surface-hydroxylated m-HfO<sub>2</sub>(001) (7.6 OH_br/nm²), surface Hf atom (bonded to 6 O, and to F of the adsorbate; 1.1 Å below the adsorbate-free surface's top heavy atom) beside intact adsorbed MoF6, coverage 0.95 per nm² | r2SCAN ΔSCF on r2SCAN+rVV10 geometries (remark: its lab check passed, but had no case like this; at best metastable, as a reacted form is lower; less sure for a transition metal in a compound) | Hf 4f7/2 binding energy shift relative to the substrate peak: 0.46 eV | ΔBE_initial(Hf 4f7/2) vs. substrate peak: 0.27 eV | final-state component of the Hf 4f7/2 CLS (referenced to the substrate line): 0.19 eV
Mo(110) with one threefold-site O atom per two top-layer Mo atoms (2×1 periodicity), Hf atom (bonded to 4 N, and to 2 O of the surface) of intact adsorbed Hf(NEtMe)4, coverage 0.55 per nm² | PBEsol ΔSCF on r2SCAN+rVV10 geometries (remark: not checked against measurements; at best metastable, as a reacted form is lower; less sure for a transition metal in a compound) | core-level Hf 4f7/2 binding-energy shift (relative to Hf bonded to 4 N in gaseous Hf(NEtMe)4, after adding the adsorbate-free surface's work function): 0.64 eV